Calculated properties

When Ca2Ta2O7 (Fd-3m) (+1% uniaxial strain along [110], other dimensions held) is calculated with r²SCAN, the m_e* is 0.71 m0.